DFT results

According to N12-SX, FePdOTe (P4/nmm) (at 4.5 GPa) has a computed bandgap energy of 0.00 eV. According to evGW@r2SCAN, CdSr4S5 (I4/mmm) has a computed bandgap energy of 2.93 eV. According to PBEsol, Al2Au2MgSr (P-3m1) has a computed bandgap energy of 0.00 eV. According to PBEsol, NiCrV4 (P4/mmm) has a computed bandgap energy of 0.00 eV. At the HSE06 level, Ga2ZnAu2 (P-3m1) (on the lattice of Pt2ZnGa2) shows a computed bandgap energy of 0.00 eV. According to HSE06, In4AlGaP2As4 (Cm) (-1.5% biaxial strain in the (001) plane) has a computed bandgap energy of 1.03 eV. According to PBEsol, ZnMoNbTi (P4mm) (-3% uniaxial strain along [001]) has a computed bandgap energy of 0.00 eV. According to ωB97X, AlCuCOCl4 (P-1) (+1% uniaxial strain along [100], other dimensions held) (remark: doubtful: the cell may not be fully relaxed) has a computed bandgap energy of 10.84 eV.